Task: estimate the r²SCAN result for NdMnGe in P4/nmm.
Answer: bulk modulus 76 GPa

Task: estimate the r2SCAN+rVV10 result for NH₄Au(SCN)₂ in C2/c.
Answer: avg. Bader vol. (Au) 26.6 Å³, avg. Bader vol. (C) 10.3 Å³, avg. Bader vol. (N) 18.3 Å³, avg. Bader vol. (H) 2.8 Å³ and avg. Bader vol. (S) 25.6 Å³

Task: estimate the r²SCAN result for baryte (barium sulfate).
Answer: elastic tensor component C44 6.9 GPa, elastic tensor component C55 29.1 GPa and elastic tensor component C66 25.0 GPa

Task: estimate the r²SCAN result for MgPtAu in Cm.
Answer: dNN(Mg–Pt) 2.74 Å, dNN(Mg–Au) 2.78 Å and dNN(Pt–Au) 2.79 Å

Q: What does r²SCAN give for AgMgIrF₆ in P3̄1c?
A: The principal EFG component Vzz at the Ag site is -2.88 ×10²¹ V/m², the ηQ(Ag) is 0.00, the principal EFG component Vzz at the Mg site is 0.74 ×10²¹ V/m², the ηQ(Mg) is 0.00, the magnitude of the Mg quadrupole coupling constant is 3.58 MHz and the max. NQR freq. (Mg) is 1.07 MHz.

Q: What does r²SCAN give for VRuAg2 in P4/nmm?
A: The elastic tensor component C11 is 253 GPa, the elastic tensor component C12 is 85.4 GPa, the elastic tensor component C13 is 115 GPa, the elastic tensor component C33 is 162 GPa, the elastic tensor component C44 is 63.6 GPa and the elastic tensor component C66 is 61.1 GPa.

Q: What does r²SCAN give for La2Pd4AlSi3 in P-4m2?
A: The reflectance at 450 nm is 44 %, the reflectance at 550 nm is 48 %, the reflectance at 633 nm is 52 % and the reflectance at 650 nm is 52 %.

Task: estimate the r²SCAN result for the 193Ir nuclear gamma resonance (NGR) spectrum of Ba₃SrIr₂O₉ in P3̄m1.
Answer: Ir Mössbauer isomer shift with respect to iridium metal -0.11 mm/s

Q: What does r2SCAN+rVV10 give for Cs2Se2 in Pbam?
A: The valence-band separation Ev1 − Ev2 is 0.00 eV.

Q: What does r²SCAN give for Bi₂ZnF₁₁ in Ibam?
A: The g(EF) is 0.13 per eV per atom.

Q: What does r2SCAN+rVV10 give for Li2TeBr6 in P-31m?
A: The volume per atom is 27.3 A^3/atom.

Q: What does r²SCAN give for La2NiRh3Ga4 in P-4m2?
A: The avg. Bader vol. (La) is 21.2 Å³, the avg. Bader vol. (Ni) is 15.6 Å³, the avg. Bader vol. (Rh) is 21.8 Å³ and the avg. Bader vol. (Ga) is 15.4 Å³.

Task: estimate the r²SCAN result for Pd2MnIn in Pmmm.
Answer: volume per atom 16.2 A^3/atom

Task: estimate the r2SCAN+rVV10 result for RbNa₂InBr₄ in P2/m.
Answer: volume per atom 31.2 A^3/atom

Task: estimate the r2SCAN+rVV10 result for Li₂LaYTe₄ in P2/m.
Answer: energy above the ground-state hull 23 meV atom⁻¹, cohesive energy Ec 4.28 eV atom⁻¹, volumetric mass density 5.22 g/cm³ and E_form (SOC) -1.546 eV atom⁻¹

Task: estimate the r²SCAN result for TaMn₂ in Fd3̄m.
Answer: σ_abs/V for a small spherical nanoparticle in water at λ = 400–700 nm 10 μm²/μm³ and σ_abs/V for a small spherical nanoparticle in water at λ = 700–1350 nm 3.7 μm²/μm³

Task: estimate the r²SCAN result for MgMnSe₂ in R3̄m.
Answer: calculated minimum direct band gap 1.94 eV

Task: estimate the r²SCAN result for ZrRu₃Al₂ in P4/mmm.
Answer: dNN(Ru–Al) 2.62 Å and dNN(Zr–Ru) 2.74 Å

Task: estimate the r2SCAN+rVV10 result for La₄GeS₃ in R3̄m.
Answer: germanium 4p band centre (filled states only, Fermi level at zero) -1.05 eV, 3p-projected electron count per S site in the occupied bands 4.6 and sulfur 3p band centre (filled states only, Fermi level at zero) -4.40 eV

Task: estimate the r2SCAN+rVV10 result for Tl₂Po₃ in C2/c.
Answer: 6s-projected electron count per Tl site in the occupied bands 1.9, mean energy of the filled thallium 6s states measured from the valence band edge -5.46 eV, 6p-projected electron count per Tl site in the occupied bands 1.2, mean energy of the filled thallium 6p states measured from the valence band edge -3.86 eV, 6p-projected electron count per Po site in the occupied bands 4.0 and mean energy of the filled polonium 6p states measured from the valence band edge -2.38 eV

Task: estimate the r2SCAN+rVV10 result for C₂₂H₁₈Br₄O₄ in C2/m.
Answer: dNN(H–O) 0.98 Å, dNN(C–H) 1.08 Å, dNN(C–O) 1.23 Å, first-neighbor distance r(C–C) 1.36 Å and dNN(C–Br) 1.87 Å

Task: estimate the r2SCAN+U result for SrCrF6 in R-3.
Answer: chromium site moment 1.63 μ_B

Q: What does r2SCAN+rVV10 give for Cs2PaI2Br4 in C2/m?
A: The electron effective mass me* along the a direction is 4.3 mₑ and the electron mass parallel to the b-axis is 11 mₑ.

Task: estimate the r²SCAN result for Sm3ReO8 in P21/c.
Answer: valence-band separation Ev1 − Ev2 0.00 eV